{"formula": "a-InGaZnO₄", "case": "Ga atom (bonded to 4 O; 3.90 Å from the defect) at an O vacancy with one H 2.7 Å away (charge -1; as H on metal; the missing O was bonded to 1 In and 2 Zn; the metals nearest to the vacant site are Zn at 1.2 Å, Zn at 1.8 Å, In at 2.3 Å, Ga at 2.9 Å and Ga at 2.9 Å)", "xc": "HSE06 on r2SCAN geometries", "remark": "such values missed their lab check; a learned potential made the glass; metals trap two of the electrons, and in HSE06 such forms are almost never as stable as charge +1", "⁷¹Ga quadrupole coupling C_Q (eQV_zz/h) [MHz]": 11.9}
{"formula": "amorphous indium gallium oxide with an atomic In:Ga ratio of 2:1", "case": "Ga atom (neighbours O at 1.83, 1.86, 1.86, 2.02 and 2.34 Å; nearest metal In at 3.11 Å; 3.08 Å from the defect) at interstitial H (charge +1; as a hydroxyl; nearest metals Ga at 2.4 Å, In at 2.6 Å, Ga at 2.8 Å, Ga at 2.9 Å and In at 3.0 Å)", "xc": "LAK on r2SCAN geometries", "remark": "such values missed their lab check; a learned potential made the glass", "⁷¹Ga quadrupole coupling C_Q (eQV_zz/h) [MHz]": 26.8, "η_Q": 0.02}
{"formula": "amorphous In-Ga-Zn oxide (In:Ga:Zn = 2:3:1)", "case": "Ga atom (bonded to 4 O; 3.71 Å from the defect) at interstitial H (charge -1; as a hydroxyl; nearest metals Ga at 2.4 Å, Zn at 2.6 Å, In at 2.8 Å, Ga at 3.0 Å and Ga at 3.1 Å)", "xc": "LAK on r2SCAN geometries", "remark": "such values missed their lab check; a learned potential made the glass; metals trap two of the electrons, and in HSE06 such forms are almost never as stable as charge +1; includes a lasting rearrangement of the glass", "⁷¹Ga quadrupole coupling C_Q (eQV_zz/h) [MHz]": 13.5}
{"formula": "a-InGaZnO (In:Ga:Zn = 1:4:1)", "case": "Ga atom (bonded to 4 O; 3.93 Å from the defect) at an O vacancy holding two H (charge 0; as two H on metals; the missing O was bonded to 3 Ga and 1 Zn; nearest metals Ga at 1.7 Å, Ga at 2.0 Å, Ga at 2.4 Å, Zn at 2.7 Å and Ga at 3.5 Å)", "xc": "HSE06 on r2SCAN geometries", "remark": "such values missed their lab check; a learned potential made the glass", "⁷¹Ga quadrupole coupling C_Q (eQV_zz/h) [MHz]": -14.4}
{"formula": "a-InGaZnO (In:Ga:Zn = 3:1:1)", "case": "Ga atom (bonded to 4 O at 1.81 to 1.88 Å), pristine, quenched model 8", "xc": "LAK on r2SCAN geometries", "remark": "such values missed their lab check; a learned potential made the glass", "⁷¹Ga quadrupole coupling C_Q (eQV_zz/h) [MHz]": -14.3}
{"formula": "amorphous In-Ga oxide (In:Ga = 1:5)", "case": "Ga atom (bonded to 4 O; 2.83 Å from the defect) at interstitial H (charge -1; as a hydroxyl; nearest metals Ga at 2.6 Å, Ga at 2.7 Å, Ga at 2.8 Å, Ga at 2.9 Å and Ga at 3.0 Å)", "xc": "LAK on r2SCAN geometries", "remark": "such values missed their lab check; a learned potential made the glass; metals trap two of the electrons, and in HSE06 such forms are almost never as stable as charge +1; includes a lasting rearrangement of the glass", "⁷¹Ga quadrupole coupling C_Q (eQV_zz/h) [MHz]": 25.2}
{"formula": "amorphous In-Ga-Zn oxide (In:Ga:Zn = 3:2:1)", "case": "Ga atom (bonded to 4 O at 1.82 to 1.88 Å), defect-free, quenched sample 7", "xc": "LAK on r2SCAN geometries", "remark": "such values missed their lab check; a learned potential made the glass", "⁷¹Ga quadrupole coupling C_Q (eQV_zz/h) [MHz]": -20.8}
{"formula": "amorphous gallium zinc oxide with an atomic Ga:Zn ratio of 1:5", "case": "Ga atom (bonded to 5 O; to 4 O without the defect; 3.79 Å from the defect) at an O vacancy holding one H (charge +1; as H on metal; the missing O was bonded to 1 Ga and 3 Zn; nearest metals Ga at 1.8 Å, Zn at 2.0 Å, Zn at 2.5 Å, Zn at 2.7 Å and Ga at 3.2 Å)", "xc": "LAK on r2SCAN geometries", "remark": "such values missed their lab check; a learned potential made the glass; the sign means little, as η is near 1", "⁷¹Ga quadrupole coupling C_Q (eQV_zz/h) [MHz]": 8.3}
{"formula": "amorphous In-Ga-Zn oxide (In:Ga:Zn = 1:2:1)", "case": "Ga atom (with a share of the trapped electrons; neighbours O at 1.89, 1.93 and 1.96 Å; nearest metal Ga at 2.44 Å; 1.55 Å from the defect) at an O vacancy (charge 0; the missing O was bonded to 2 Ga and 1 Zn; nearest metals Ga at 1.6 Å, Ga at 1.9 Å, Zn at 2.6 Å, Ga at 3.0 Å and Ga at 3.1 Å)", "xc": "LAK on r2SCAN geometries", "remark": "such values missed their lab check; a learned potential made the glass; the sign means little, as η is near 1", "⁷¹Ga quadrupole coupling C_Q (eQV_zz/h) [MHz]": -22.1, "η_Q": 0.84}
{"formula": "amorphous Ga2O3", "case": "Ga atom (bonded to 5 O; 3.58 Å from the defect) at interstitial H (charge -1; as H on metal; nearest metals Ga at 1.5 Å, Ga at 2.6 Å, Ga at 3.4 Å, Ga at 3.4 Å and Ga at 3.5 Å)", "xc": "HSE06 on r2SCAN geometries", "remark": "such values missed their lab check; a learned potential made the glass; usually not the lowest form at this charge", "⁷¹Ga quadrupole coupling C_Q (eQV_zz/h) [MHz]": -9.5}
{"formula": "amorphous Ga-Zn oxide (Ga:Zn = 1:1)", "case": "Ga atom (with a share of the trapped electrons; neighbours O at 1.85, 1.88 and 2.09 Å; nearest metal Ga at 2.52 Å; 1.67 Å from the defect) at an O vacancy holding one H (charge -1; as H on metal; the missing O was bonded to 2 Ga and 1 Zn; nearest metals Ga at 1.2 Å, Ga at 1.7 Å, Zn at 2.7 Å, Ga at 3.5 Å and Zn at 3.6 Å)", "xc": "HSE06 on r2SCAN geometries", "remark": "such values missed their lab check; a learned potential made the glass; metals trap two of the electrons", "⁷¹Ga quadrupole coupling C_Q (eQV_zz/h) [MHz]": 29.2, "η_Q": 0.60}
{"formula": "amorphous gallium zinc oxide with an atomic Ga:Zn ratio of 1:2", "case": "Ga atom (neighbours O at 1.84, 1.86 and 1.89 Å; H at 1.56 Å; nearest metal Zn at 2.77 Å; 1.56 Å from the defect) at an O vacancy with one H 3.8 Å away (charge -1; as H on metal; the missing O was bonded to 2 Ga and 1 Zn; the metals nearest to the vacant site are Zn at 1.7 Å, Ga at 1.8 Å, Zn at 2.1 Å, Zn at 2.4 Å and Zn at 2.8 Å)", "xc": "LAK on r2SCAN geometries", "remark": "such values missed their lab check; a learned potential made the glass; metals trap two of the electrons, and in HSE06 such forms are almost never as stable as charge +1; the sign means little, as η is near 1", "⁷¹Ga quadrupole coupling C_Q (eQV_zz/h) [MHz]": 25.0, "η_Q": 0.89}
{"formula": "a-InGaZnO (In:Ga:Zn = 4:2:3)", "case": "Ga atom (bonded to 4 O; 3.80 Å from the defect) at an O vacancy holding one H (charge -1; as H on metal; the missing O was bonded to 1 In, 1 Ga and 2 Zn; nearest metals Ga at 1.7 Å, Zn at 1.9 Å, Zn at 1.9 Å, In at 2.6 Å and Ga at 3.2 Å)", "xc": "HSE06 on r2SCAN geometries", "remark": "such values missed their lab check; a learned potential made the glass; metals trap two of the electrons, and in HSE06 such forms are almost never as stable as charge +1", "⁷¹Ga quadrupole coupling C_Q (eQV_zz/h) [MHz]": 17.9}
{"formula": "a-InGaZnO (In:Ga:Zn = 2:1:2)", "case": "Ga atom (bonded to 4 O at 1.81 to 1.86 Å), pristine, quenched model 5", "xc": "r2SCAN with semicore states", "remark": "such values missed their lab check; a learned potential made the glass", "⁷¹Ga quadrupole coupling C_Q (eQV_zz/h) [MHz]": -12.0}
{"formula": "amorphous In-Ga oxide (In:Ga = 1:2)", "case": "Ga atom (bonded to 6 O at 1.91 to 2.29 Å), defect-free, quenched sample 3", "xc": "LAK on r2SCAN geometries", "remark": "such values missed their lab check; a learned potential made the glass", "⁷¹Ga quadrupole coupling C_Q (eQV_zz/h) [MHz]": -7.9}
{"formula": "amorphous indium gallium oxide with an atomic In:Ga ratio of 1:1", "case": "Ga atom (bonded to 6 O; to 5 O without the defect; 3.49 Å from the defect) at interstitial H (charge -1; as a hydroxyl; nearest metals Ga at 2.4 Å, In at 2.7 Å, In at 2.8 Å, Ga at 3.0 Å and Ga at 3.1 Å)", "xc": "LAK on r2SCAN geometries", "remark": "such values missed their lab check; a learned potential made the glass; it may ionize in a larger cell; metals trap two of the electrons, and in HSE06 such forms are almost never as stable as charge +1", "⁷¹Ga quadrupole coupling C_Q (eQV_zz/h) [MHz]": -23.6}
{"formula": "amorphous Ga-Zn oxide (Ga:Zn = 2:1)", "case": "Ga atom (bonded to 5 O; 3.58 Å from the defect) at an O vacancy (charge +2; the missing O was bonded to 2 Ga and 1 Zn; nearest metals Zn at 1.9 Å, Ga at 1.9 Å, Ga at 3.0 Å, Zn at 3.3 Å and Ga at 3.5 Å)", "xc": "r²SCAN", "remark": "such values missed their lab check; a learned potential made the glass", "⁷¹Ga quadrupole coupling C_Q (eQV_zz/h) [MHz]": 14.3, "η_Q": 0.48}
{"formula": "a-InGaZnO (In:Ga:Zn = 1:3:6)", "case": "Ga atom (bonded to 4 O; 3.80 Å from the defect) at interstitial H (charge -1; as H on metal; nearest metals Zn at 1.6 Å, Zn at 1.8 Å, Zn at 2.6 Å, Ga at 2.9 Å and Ga at 3.4 Å)", "xc": "HSE06 on r2SCAN geometries", "remark": "such values missed their lab check; a learned potential made the glass; usually not the lowest form at this charge; includes a lasting rearrangement of the glass", "⁷¹Ga quadrupole coupling C_Q (eQV_zz/h) [MHz]": 14.4}
{"formula": "amorphous In-Ga-Zn oxide (In:Ga:Zn = 10:1:1)", "case": "Ga atom (neighbours O at 1.83, 1.85 and 1.87 Å; H at 1.64 Å; nearest metal Ga at 2.98 Å; 1.64 Å from the defect) at an O vacancy holding two H (charge +2; as one H on metal and a hydroxyl; the missing O was bonded to 2 Ga and 1 Zn; nearest metals Ga at 1.8 Å, Zn at 1.9 Å, Ga at 2.8 Å, Ga at 3.2 Å and In at 3.5 Å)", "xc": "HSE06 on r2SCAN geometries", "remark": "such values missed their lab check; a learned potential made the glass", "⁷¹Ga quadrupole coupling C_Q (eQV_zz/h) [MHz]": -8.4, "η_Q": 0.56}
{"formula": "a-InGaZnO (In:Ga:Zn = 1:3:2)", "case": "Ga atom (bonded to 4 O; 3.77 Å from the defect) at an O vacancy (charge 0; the missing O was bonded to 2 Ga and 1 Zn; nearest metals Ga at 1.5 Å, Ga at 1.6 Å, Zn at 1.9 Å, Ga at 3.5 Å and Zn at 3.5 Å)", "xc": "LAK on r2SCAN geometries", "remark": "such values missed their lab check; a learned potential made the glass", "⁷¹Ga quadrupole coupling C_Q (eQV_zz/h) [MHz]": -11.4}
{"formula": "amorphous Ga-Zn oxide (Ga:Zn = 5:1)", "case": "Ga atom (bonded to 5 O; 3.60 Å from the defect) at an O vacancy holding one H (charge +1; as H on metal; the missing O was bonded to 3 Ga; nearest metals Ga at 1.9 Å, Ga at 2.0 Å, Ga at 2.1 Å, Ga at 3.0 Å and Ga at 3.5 Å)", "xc": "HSE06 on r2SCAN geometries", "remark": "such values missed their lab check; a learned potential made the glass", "⁷¹Ga quadrupole coupling C_Q (eQV_zz/h) [MHz]": 10.8}